First-principles data

GGA-PBEsol gives the (10-10) surface of Ga$_3$PAs$_2$ (P6$_3$mc) (d$_{slab}$ = 6.8 Å) a conduction band minimum below the vacuum level of 4.0 eV.
HSE06@PBE gives the (0001) surface of SiGe (R-3m) (H-terminated 6.4 Å slab) a conduction band minimum below the vacuum level of 3.0 eV.
Experimentally, ZnSe (cubic, F-43m) has an electron affinity of 4.09 eV. DFT-LDA gives the (10-10) surface of wurtzite ZnSe (P6$_3$mc) (d$_{slab}$ = 10.3 Å) a conduction band minimum below the vacuum level of 4.1 eV.
When HfO2 (phase not stated) is measured, the electron affinity is 2.5 eV. HSE06@PBE gives the (100) surface of tetragonal HfO$_2$ (d$_{slab}$ = 3.6 Å) a conduction band minimum below the vacuum level of 1.7 eV.